{"formula": "gas-phase dissociative ionization e⁻ + Ni(C2Me2)(CO)2 → Ni(CO)2⁺ + MeC≡CMe + 2 e⁻", "case": "C2Me2: 2-butyne", "xc": "PBE0-D3(BJ)//ωB97X-D3(BJ)", "remark": "not checked against measurements", "0 K thermochemical limit for the reaction [eV]": 9.11}
{"formula": "Ta(NH)Cl₄_ads → Ta(HCl)NCl₃_ads on TaN(10-11) (ε phase, N surface termination)", "xc": "RPBE//rev-vdW-DF2", "remark": "this method puts whole depositions too far uphill; a bond is so stretched that an adsorbate may be little more than its pieces", "reaction energy relative to isolated adsorbed species, without coadsorbate interactions [eV]": 0.94}
{"formula": "CHCCHC(a) → CCHCC(a) + H(a) on the Co(0001) facet", "xc": "RPBE//rev-vdW-DF2", "activation barrier relative to the adsorbed reactant [eV]": 1.26}
{"formula": "cubic BAs", "case": "As-site vacancy (VAs), most favourable atomic arrangement for each defect charge", "xc": "HSE06 hybrid DFT", "remark": "the same atoms are lower as another defect; the spin is unsure; not checked against measurements", "ΔEf (q = -1, EF = E_VBM) at a hydrostatic volume change ΔV/V0 = -1.5% [meV]": -41, "ΔEf (q = -1, EF = E_VBM) at a hydrostatic volume change ΔV/V0 = +1.5% [meV]": 25, "formation energy shift for q = -1 at EF = EV under -2% in-plane biaxial strain on (001), energetically preferred orientation [meV]": -340, "formation energy shift for q = -1 at EF = EV under +2% in-plane biaxial strain on (001), energetically preferred orientation [meV]": -266, "formation energy at -1% strain under [110] uniaxial stress relative to the unstrained crystal, charge state -1, energetically most favourable orientation, Fermi level at the valence band maximum [meV]": -111, "formation energy at +1% strain under [110] uniaxial stress relative to the unstrained crystal, charge state -1, energetically most favourable orientation, Fermi level at the valence band maximum [meV]": -59}